Compound; Symmetry; System; Theory; Remark; Substitutional energy [eV]
Ba2BiTaO6; R-3; Te substituting for Bi, 1 in 4; SCAN+rVV10; doubtful: it includes the strain energy of another functional's geometry; 1.72
tetragonal TiS2; I4_1/amd, tetragonal; phosphorus substitutional on sulfur (PS), 1 in every 32 substituted; hybrid DFT (HSE06); doubtful: the cell isn't fully relaxed; 2.48